First-principles data

bare NiAl(110), tetrakis(dimethylamido)hafnium adsorbed on a full inhibitor layer of butanethiol (bound by BuSH → C4H9S* + ½ H2; 6.5 per nm²), 0.92 nm² cell, gas at 10 Pa
functional: transition-state theory on optB88-vdW//r²SCAN+rVV10
remark: not checked against measurements; crowded by its periodic images; with estimated vibrations
log10 of the equilibrium fractional coverage by the intact molecule, ignoring reactions (250 °C): -7.7

clean (0001) surface of ruthenium, trihydrido(trimethylamine)aluminium adsorbed on a full inhibitor layer of butanethiol (bound by BuSH → C4H9S* + ½ H2; 5.7 per nm²), surface cell area 1.57 nm², p = 10 Pa
functional: transition-state theory on optB88-vdW//r²SCAN+rVV10
remark: not checked against measurements; with estimated vibrations
log10 of the equilibrium fractional coverage by the intact molecule, ignoring reactions (250 °C): -9.0

bare Cu(111), (cyclopentadienyl)tris(dimethylamido)hafnium adsorbed on a full inhibitor layer of butyltrihydroxysilane (bound by Si(nBu)(OH)3 → SiC4H11O3* + ½ H2; 5.4 per nm²), less one molecule per cell,, 1.48 nm² cell, gas at 10 Pa
functional: transition-state theory on optB88-vdW//r²SCAN+rVV10
remark: not checked against measurements; the reference layer relaxed to a lower form; with estimated vibrations
log10 of the equilibrium fractional coverage by the intact molecule, ignoring reactions (250 °C): -8.6

bare Co(0001), H2O adsorbed on a full inhibitor layer of acetic acid (bound by AcOH → C2H3O2* + ½ H2; 6.8 per nm²), 1.47 nm² cell, gas at 10 Pa
functional: transition-state theory on r²SCAN+rVV10
remark: this method missed its lab check on layers' densities and losses
log10 of the equilibrium fractional coverage by the intact molecule, ignoring reactions (250 °C): -6.6

α-cristobalite SiO2(101) with 4.9 single silanols per nm², tricarbonyl(trimethylenemethane)ruthenium adsorbed, 1.63 nm² cell, gas at 10 Pa
functional: transition-state theory on rev-vdW-DF2//r²SCAN+rVV10
remark: not checked against measurements
log10 of the equilibrium fractional coverage by the intact molecule, ignoring reactions (250 °C): -8.9

clean (110) surface of tungsten, pentakis(dimethylamido)tantalum adsorbed on a full inhibitor layer of aniline (bound by aniline → C6H6N* + ½ H2; 2.7 per nm²), surface cell area 1.48 nm², p = 10 Pa
functional: transition-state theory on r²SCAN+rVV10
remark: not checked against measurements; with estimated vibrations
log10 of the equilibrium fractional coverage by the intact molecule, ignoring reactions (250 °C): -6.8

disordered RuO<sub>2</sub>/Ru(0001) with 3.8 OH nm⁻², a stand-in for ruthenium's native oxide, bis(ethylcyclopentadienyl)ruthenium adsorbed on a full inhibitor layer of butanethiol (bound by BuSH + OH* → C4H9S* + H2O; 3.8 per nm²), less one molecule per cell,, surface cell area 1.57 nm², p = 10 Pa
functional: transition-state theory on r²SCAN+rVV10
remark: not checked against measurements; its electronic state is in doubt; one patch of a glass that a learned potential made; the reference layer relaxed to a lower form; with estimated vibrations
log10 of the equilibrium fractional coverage by the intact molecule, ignoring reactions (250 °C): -6.4

amorphous HfO2 with 6.7 OH per nm², carrying the product of Ru(tmm)(CO)3 → Ru(tmm)(CO)2* + CO, H2 adsorbed, surface cell area 1.19 nm², p = 10 Pa
functional: transition-state theory on optB88-vdW//r²SCAN+rVV10
remark: not checked against measurements; one patch of a glass that a learned potential made
log10 of the equilibrium fractional coverage by the intact molecule, ignoring reactions (250 °C): -7.2

amorphous Si3N4 with 4.3 NH2 and 4.3 NH per nm², H2 adsorbed on a full inhibitor layer of butyltrihydroxysilane (bound by Si(nBu)(OH)3 + NH2* → SiC4H11O3* + NH3; 3.4 per nm²), 1.16 nm² cell, gas at 10 Pa
functional: transition-state theory on rev-vdW-DF2//r²SCAN+rVV10
remark: r2SCAN+rVV10 missed its lab check on layers' densities and losses; one patch of a glass that a learned potential made; the slab has a lower form
log10 of the equilibrium fractional coverage by the intact molecule, ignoring reactions (250 °C): -8.8

TiN(100) (clean surface), Mo(CO)6 adsorbed on a full inhibitor layer of thiophene (bound by thiophene → C4H3S* + ½ H2; 3.9 per nm²), less one molecule per cell,, surface cell area 1.78 nm², p = 10 Pa
functional: transition-state theory on r²SCAN+rVV10
remark: not checked against measurements; with estimated vibrations
log10 of the equilibrium fractional coverage by the intact molecule, ignoring reactions (250 °C): -4.0

Cl-terminated Si(100)-(2×1), one Cl per surface dimer atom, bis(cyclopentadienyl)ruthenium adsorbed, surface cell area 1.18 nm², p = 10 Pa
functional: transition-state theory on optB88-vdW//r²SCAN+rVV10
remark: not checked against measurements
log10 of the equilibrium fractional coverage by the intact molecule, ignoring reactions (250 °C): -6.8

clean (111) surface of rhodium, HfCl4 adsorbed on a full inhibitor layer of butanethiol (bound by BuSH → C4H9S* + ½ H2; 7.0 per nm²), less one molecule per cell,, surface cell area 0.99 nm², p = 10 Pa
functional: transition-state theory on rev-vdW-DF2//r²SCAN+rVV10
remark: not checked against measurements; its electronic state is in doubt; r2SCAN+rVV10's magnetism here may be an artefact; the reference layer relaxed to a lower form; with estimated vibrations
log10 of the equilibrium fractional coverage by the intact molecule, ignoring reactions (250 °C): -10.2

clean (110) surface of molybdenum, MoO2Cl2 adsorbed on a full inhibitor layer of benzenethiol (bound by PhSH → C6H5S* + ½ H2; 2.0 per nm²), less one molecule per cell,, surface cell area 1.54 nm², p = 10 Pa
functional: transition-state theory on rev-vdW-DF2//r²SCAN+rVV10
remark: not checked against measurements; with estimated vibrations
log10 of the equilibrium fractional coverage by the intact molecule, ignoring reactions (400 °C): 0.0

wurtzite CoO(0001) with 5.7 bridging OH per nm² (a model of cobalt's native oxide), MoCl5 adsorbed on a full inhibitor layer of butylphosphonic acid (bound by BuPO3H2 → PC4H10O3* + H*; 2.8 per nm²), 1.40 nm² cell, gas at 10 Pa
functional: transition-state theory on rev-vdW-DF2//r²SCAN+rVV10
remark: not checked against measurements; this method nearly closes the oxide's gap; with estimated vibrations
log10 of the equilibrium fractional coverage by the intact molecule, ignoring reactions (400 °C): -1.4

θ-TaN(0001) with a complete NH layer occupying the sites of the next N layer, (dimethylamino)trimethylsilane adsorbed, surface cell area 0.89 nm², p = 10 Pa
functional: transition-state theory on rev-vdW-DF2//r²SCAN+rVV10
remark: not checked against measurements; a structure isn't fully relaxed; its electronic state is in doubt
log10 of the equilibrium fractional coverage by the intact molecule, ignoring reactions (250 °C): -8.6